{"formula": "platinum solute at the Σ9 (221)[1-10] coincidence-site-lattice symmetric tilt boundary in bcc molybdenum", "case": "Mo substitutional site, 0.8 Å off the boundary plane, 1 solute/0.89 nm²", "xc": "r²SCAN", "remark": "this method missed its lab check", "segregation energy ΔE_seg from a bulk Mo substitutional site (negative if bound) [eV]": -1.74}